OII-HfO2, +1.5% equibiaxial strain in (001)
functional: mTASK
theoretical band gap Eg: 4.87 eV
lab value: HfO2 (phase not stated): band gap = 6.0 eV (gate dielectric)